Simulation summary

Task: estimate the r²SCAN+rVV10 result for the (110) face of In3PTe3 (space group Pmn2_1, orthorhombic).
Answer: surface energy γ 0.49 J m⁻²